Simulation summary

| Formula | System | Functional | Remark | Result |
|---|---|---|---|---|
| gas-phase dissociative ionization e⁻ + AuMe(N2) → Au(N2)⁺ (rearranged) + CH3 + 2 e⁻ | - | B2GP-PLYP-D3(BJ)//ωB97X-D3(BJ) | not checked against measurements | thermochemical threshold E_th(0 K) 11.35 eV |
| W adatom on a freestanding 2H-MoS2 monolayer | - | r2SCAN+rVV10 | the same atoms are lower as another defect; not checked against measurements | defect formation energy in the neutral charge state, with the W chemical potential set by bcc W 5.91 eV |
| hydroxylated (-111) surface of monoclinic HfO2 with 2.3 terminal and 2.3 bridging OH groups per nm² | C atom (bonded to O and Ru; one of 3 alike) of intact adsorbed tricarbonyl(2,3-dimethylbutadiene)ruthenium, coverage 0.76 per nm² | HSE06 ΔSCF on r2SCAN+rVV10 geometries | its lab check passed, but had no case like this; less sure, as electrons probably drifted into a level that the hole pulls down | C 1s core ionization energy (relative to the vacuum level of the surface with no adsorbate, calibrated using one experimental peak) 293.43 eV |
| aqueous [MoO2(C4H4O6)(OH)(H2O)]⁻ ion | distorted octahedral, singlet, ligand bound by 1 alcohol O and 1 carboxyl O, protonated at alcohol O and carboxyl O; ligand, in any protonation state: L-tartrate | ωB97M-V/SMD//B3LYP-D4 with no outer waters | - | HOMO energy -9.839 eV; lowest unoccupied molecular orbital (LUMO) energy (state may be diffuse) 0.318 eV; continuum solvation free energy ΔG_solv -270.2 kJ/mol; dipole moment in the center-of-mass frame 7.56 D |
| bare Mo(110) slab | B atom (in BH2; bonded to 2 H, and to 4 Mo of the surface) of the adsorbed product of the step BH3 → BH2* + H*, coverage 0.89 per nm² | r2SCAN+rVV10 | the product may have lower forms | bond distance R(B–H) 1.24 Å; shortest B–Mo bond length to the surface 2.14 Å; maximum B–Mo bond distance to the substrate 2.67 Å; height relative to the topmost heavy atom of the surface before adsorption 1.5 Å |
| (Y, Nb):HfO2, antipolar orthorhombic Pbca, Y/(all cations) = 3.12%, Nb/(all cations) = 3.12% | stress-free, one quasi-random Hf30YNbO64 cell | DFT (PBEsol) | not checked against measurements | E − E_Pca2_1 -16.6 meV per formula unit |
| gaseous SiF3(NH2) | name: aminotrifluorosilane | B2GP-PLYP-D3(BJ)//ωB97X-D3(BJ) | not checked against measurements; the ion is at best metastable | vertical photodetachment energy of the anion 1.68 eV |
| isolated F⁰–Cl⁰ atom pair | lowest electronic state found, spin-unrestricted | scalar-relativistic Hartree-Fock | unlike r2SCAN's | 2M_S at R = 0.15 Å 0.00; 2M_S at R = 0.2 Å 0.00; 2M_S at R = 0.25 Å 0.00 |
| H3O⁺-mediated Si–O bond hydrolysis in Si(OH)3–OSi(OH)F2 (SiO2 cluster model) in aqueous solution | 3 further explicit waters, etchant at 1 mol/L, associative path | r2SCAN-D4/SMD//B3LYP-D4 | this method missed its lab check; the change with temperature is unreliable; probably too high, as the hydronium must stay beside the bond | lg(k/s⁻¹) per bond from Eyring theory at 80 °C and c(etchant) = 1 mol/L -0.9; lg(k/s⁻¹) per bond from Eyring theory at 160 °C and c(etchant) = 1 mol/L -0.2 |
| reactant complex of the gas-phase reaction Hf(CH3O)(MeCp)2(CH3) + SiH3OH → Hf(OSiH3)(MeCp)2(CH3) + CH3OH | singlet; second reactant: a molecular model of a lone silanol, in its smallest model; surface modeled: silica | ωB97M-V//ωB97X-D3(BJ) | not checked against measurements | relative enthalpy at 298 K (vs. separated reactants) -38.1 kJ/mol |
| *CH2CCH → *CHCCH + *H over W(110) | - | r2SCAN+rVV10//rev-vdW-DF2 | not checked against measurements | Δ_rE for separately adsorbed species -0.38 eV |
| methylated amorphous SiO2 (a model of SiOCH), with 2.8 Si-CH3 and 1.4 OH per nm² | ethanol adsorbed, 1.45 nm² cell, gas at 10 Pa | transition-state theory on optB88-vdW//r2SCAN+rVV10 | not checked against measurements; one patch of a glass that a learned potential made; the slab may have a lower form | log10 θ_mol,eq (fractional, non-reactive) at 250 °C -4.8 |
| the reaction SiClF* → SiF* + Cl* on Si-terminated tetragonal WSi2(112) | - | harmonic transition-state theory on r2SCAN+rVV10//rev-vdW-DF2 | the same calculation in rev-vdW-DF2 missed its lab check on barriers; the surface itself rearranges | common logarithm of the rate constant of the back reaction in s⁻¹ per site, at 300 °C and unit coverages 7.2 |
| the gas-phase dissociation SiMe2(CF3) → SiMe2 + CF3 | - | CCSD(T)//ωB97X-D3(BJ) | not checked against measurements | bond dissociation energy at 0 K 2.69 eV |
| amorphous InGaZnO4 | O atom (bonded to 2 In and 1 Ga; 3.42 Å from the defect) at an O vacancy holding two H (charge 0; as two H on metals; the missing O was bonded to 1 In and 2 Ga; nearest metals Ga at 2.0 Å, Ga at 2.0 Å, In at 2.4 Å, Zn at 2.9 Å and Zn at 3.0 Å) | LAK on r2SCAN geometries | such values missed their lab check; a learned potential made the glass | ¹⁷O quadrupole coupling constant (C_Q) 3.50 MHz |
| gas-phase negative ion formation via e⁻ + GeCl2(NH2)2 → GeCl(NH2)2 + Cl⁻ | - | CCSD(T)//ωB97X-D3(BJ) | not checked against measurements | thermochemical threshold E_th(0 K) 0.63 eV |